We ran HSE06 hybrid DFT on interstitial O near the a-Al2O3/a-InGa3Zn2O8 interface (0.9 Å into the amorphous InGa3Zn2O8 from interface 2, bonded to 1 Al + 1 Ga + 1 O at charge +2, bonded to 1 Ga + 1 In + 1 Zn at charge -2) (remark: one site in one model; a metastable level; includes a wider rearrangement of the stack; the defect moves or rebonds away from this site; not converged with the cell's size; its depth differs with its charge; this method missed its lab check) and found that its -1/-2 CTL referenced to the VBM of amorphous InGa3Zn2O8 is 1.12 eV, its trap depth below the conduction band of amorphous InGa3Zn2O8, -1/-2 transition is 1.74 eV, its -1/-2 CTL referenced to the VBM of amorphous Al2O3 is 0.74 eV and its trap depth below the conduction band of amorphous Al2O3, -1/-2 transition is 4.70 eV.

When a Ga vacancy near the interface of amorphous HfO2 on amorphous InGa3Zn2O8 (3.0 Å into the amorphous InGa3Zn2O8 from interface 1) is calculated with HISS (remark: one site in one model; the defect moves or rebonds away from this site; includes a wider rearrangement of the stack; the same calculation in HSE06 missed its lab check), the +2/0 CTL referenced to the VBM of amorphous InGa3Zn2O8 is 1.58 eV.